First-principles data

Q: What does r²SCAN+rVV10 give for the band of the bend of OH bonded to two Hf (the 3rd highest in wavenumber of 5 such; 4 modes per cell) at the reacting site after the step O-H* + HfCl4 → O-HfCl3* + HCl on hydroxylated monoclinic HfO2(001), with 7.6 bridging OH per nm² (1.1 nm² cell) (remark: such values missed their lab check in r2SCAN+rVV10; the product may have lower forms)?
A: The harmonic wavenumber of the band's lowest mode is 747 cm-1, the harmonic wavenumber of the band's highest mode is 779 cm-1, the harmonic wavenumber (as seen by a field normal to the surface) is 747 cm-1 and the harmonic wavenumber (as seen by a field parallel to the surface) is 753 cm-1.

Q: What does r²SCAN+rVV10 give for the band of the symmetric C-H stretch of CH3 bonded to C (3 modes per cell) at the reacting site after the step N-H* + Hf(NEtMe)4 → N-Hf(NEtMe)3* + HNEtMe on α-cristobalite SiO2(101) slab bearing 4.9 NH2 per square nanometer of surface (1.6 nm² surface cell) (remark: such values missed their lab check in r2SCAN+rVV10; one of several forms of this termination; the product may have lower forms)?
A: The harmonic wavenumber of the band's lowest mode is 3002 cm-1 and the harmonic wavenumber of the band's highest mode is 3008 cm-1.

Task: estimate the r²SCAN+rVV10 result for the band of the antisymmetric Si-Cl stretch of Cl bonded to Si (2 modes per cell) at the reacting site after the step SiHCl3(g) → SiCl3* + H* (at the two atoms of one dimer (bare Si and bare Si)) on bare Si(001) slab with the (2×1) reconstruction (2.4 nm² surface cell) (remark: the product may have lower forms).
Answer: harmonic wavenumber of the band's lowest mode 552 cm-1, harmonic wavenumber of the band's highest mode 580 cm-1, harmonic wavenumber (as seen by a field normal to the surface) 580 cm-1 and harmonic wavenumber (as seen by a field parallel to the surface) 560 cm-1

Task: estimate the r²SCAN+rVV10 result for the band of the bend of OH bonded to Ge (4 modes per cell) on Ge(100)-(2×1), with one OH and one H on each dimer, and every OH on the same side of the row (1.3 nm² cell).
Answer: harmonic wavenumber of the band's lowest mode 928 cm-1 and harmonic wavenumber of the band's highest mode 954 cm-1